crystal, system, functional, remark, O K-edge absorption intensity at the top of peak 1 of 4 (as a cross section) [Mb], σ_abs at O K-edge peak 2 of 4 [Mb], σ_abs at the 3rd of 4 O K-edge peaks [Mb], O K-edge absorption cross section at the 4th of 4 peaks [Mb]
amorphous InGaZnO₄ generated with a cooling rate of 270 K/ps, "O atom (neighbours Ga at 1.93 Å (which has 6 O), Ga at 1.95 Å (5 O), In at 2.18 Å (5 O)), defect-free quenched configuration #1, spectral broadening 1 eV, measured ZnO peak used as the energy calibration standard", r2SCAN with half a core hole, not checked against measurements; a learned potential made the glass, 0.72, 0.91, 1.13, 0.45